{"formula": "[Cr(C5H7O2)(H2O)4]2+ (solvent: water)", "case": "octahedral, quartet, ligand bound by 2 carbonyl O; ligand, in any protonation state: acetylacetonate", "xc": "ωB97M-V/SMD//B3LYP-D4 with no outer waters", "lowest Wiberg bond order from Cr to the ligand's carbonyl O": 0.49, "highest Wiberg bond order from Cr to the ligand's carbonyl O": 0.50, "smallest Cr–O(water) Wiberg bond index (WBI)": 0.29, "highest Wiberg bond index (WBI) between Cr and a coordinated water molecule": 0.34}